Simulation summary

PBEsol run on TaNbC2 [P4/mmm] (remark: doubtful) finished: mean Fermi velocity = 8.659 10⁵ m/s
PET-OMat-S (machine-learned potential) run on orthorhombic Au2LiNaGe2 [#44] finished: lowest optical phonon at the zone centre (negative if imaginary) = 41.72 cm⁻¹
PBEsol run on rhombohedral LuGaO3 [#146] finished: density = 8.184 g/cm³, mean distance to the nearest neighbour = 2.013 Å [measured: LuGaO3 (phase not stated): density 8.8 g/cm³]
optB88-vdW run on WMoS2Se2 [Pm] (remark: doubtful) finished: mean electron effective mass = 0.57 electron masses
PET-MAD-S 1.6+D3(BJ) (machine-learned potential) run on orthorhombic MoW3S8 [#44], -3% uniaxial strain along [100], other dimensions held finished: energy relative to the unstrained cell = 13.20 meV/atom, uniaxial stress, positive in tension = -8.043 GPa
LAK run on beta-P4S5, +1.8% shear strain between [100] and [010] (remark: doubtful) finished: hole mass (harmonic mean over directions) = 1.557 m_e
PBEsol run on monoclinic Ge2STe [#6], -0.8% biaxial strain in the (001) plane (remark: doubtful: the gap is so narrow that the bands may be crossed or inverted) finished: calculated smallest direct gap = 0.148 eV
PBEsol run on orthorhombic Al2MnVB2 [#38] finished: formation energy = -0.48 eV per atom
PBE run on orthorhombic FeCo [#65] finished: net magnetic moment = 2.17 μB per atom [measured: FeCo (Pm-3m): saturation moment per atom 2.4 μB (nearly complete atomic order)]
PBE run on Mn3Co3AsP2 [P-62m], +6.75% shear strain between [1-100] and [11-20] finished: net magnetic moment = 1.02 μB per atom
LDA run on dhcp Al, at 1.5 GPa finished: density of states within about 0.2 eV of the Fermi level = 0.396 states/eV per atom, mean Fermi velocity = 13.02 10⁵ m/s
PBEsol run on trigonal AlGaP2 [#156], at 1 GPa finished: lattice constant a = 3.830 Å, lattice constant c = 6.305 Å, density = 3.290 g/cm³, mean distance to the nearest neighbour = 2.349 Å, shortest distance from P to its first shell of neighbours = 2.348 Å, longest distance from P to its first shell of neighbours = 2.365 Å